DFT results

elementary step CO₂* → CO* + O* on O-covered Mo(110) with 10.7 preadsorbed O atoms per nm², simulation cell of 1.12 nm² in the surface plane by rev-vdW-DF2 (remark: this method missed its lab check on clean surfaces' barriers; the layer has a lower arrangement that the search missed; any barrier to entering the layer is left out) => apparent activation energy relative to the gas-phase reactant -0.21 eV